Calculated properties

monoclinic LuInSc₂Tl₄Se₈ (No. 12); PET-OMat-S (machine-learned potential); enthalpy of formation: -1.1 eV atom⁻¹
hexagonal Ti₅Ge₃ (No. 193); HSE03; density of states within about 0.4 eV of the Fermi energy: 0.493 states/eV per atom
(010) orthorhombic Cs₂PdTe₂ surface (No. 71), slab thickness = 8.2 Å; DFT-LDA; electron affinity (EA): 2.6 eV
tetragonal Cs₂NiBrCl₅ (No. 107); r2SCAN meta-GGA; calculated width of the largest electronic gap close to EF: 5.163 eV; calculated ε(lowest unoccupied) − ε(highest occupied): 0.671 eV
ZnInF5 (C2/c), neutral F vacancy (site 3 of 3), 28-atom cell, from the pure elements; GGA-PBEsol; formation enthalpy: 4.3 eV
(110) cubic TiCrIrZn surface (No. 216), slab thickness = 6.4 Å; GGA-PBEsol; magnetic moment per atom: 0.7 μB/atom
Sc3InAl2N6 (Pm); TASK; calculated width of the largest electronic gap close to EF: 1.933 eV; calculated ε(lowest unoccupied) − ε(highest occupied): 1.933 eV
(100) tetragonal Ca₄ZnO₅ surface (No. 79), slab thickness = 11.0 Å; HISS; electron affinity (EA): 1.0 eV